[HSE06-D3(BJ)//r2SCAN+rVV10] SiOCH, modeled as methylated amorphous SiO2 with 2.8 Si-CH3 and 1.4 OH per nm², reaction O-H* + Ru(acac)3 → O-Ru(acac)2* + Hacac (Ru(acac)3 = tris(acetylacetonato)ruthenium) at a full inhibitor layer of acetic acid (bound by AcOH + OH* → C2H3O2* + H2O; 0.7 per nm²), 1.45 nm² cell (remark: not checked against measurements; crowded by its periodic images; one patch of a glass that a learned potential made; the slab may have a lower form): reaction barrier from the adsorbed state = 2.51 eV
[HSE06-D3(BJ)//r2SCAN+rVV10] H-terminated Si(111) with one H per top-layer Si atom, etch step (*Si)SiH3 → *SiH + SiH2(g) (SiH2 leaving), 1.15 nm² cell (remark: r2SCAN+rVV10 missed its lab check on barriers; a structure isn't fully relaxed; no saddle was found): energy barrier = 3.06 eV